Cd2MgPrCsS5 (P3m1) by hybrid DFT (HSE06) (remark: 4f levels left out) → theoretical E_gap 3.01 eV
(010) Pt2Mo-type Ni2Mo surface, NSP calculation by DFT (r2SCAN) → work function φ 5.16 eV